Q: What does PET-OMat-S (machine-learned potential) give for the (001) surface of CoPd2 [Immm] (16.2 Å film)?
A: The surface energy γ is 1.7 J/m2.